DFT results

| Crystal | Case | Method | Remark | Initial-state coadsorption energy E_coads for both molecules (negative values indicate binding) [eV] |
|---|---|---|---|---|
| hydroxylated α-cristobalite SiO2(101) surface with a single-silanol density of 4.9 OH/nm² | etch step (*NH)3SiF + HF(g) + NH3(g) → (*NH)2SiF2 + *NH2 + NH3(g) (HF breaking the Si-N back bond, with NH3 as the proton's relay; NH in place of three of the site's O neighbours), A = 1.63 nm² per surface cell | RPBE//r2SCAN+rVV10 | not checked against measurements; a proton is already shared or passed in the adsorbed state | -0.91 |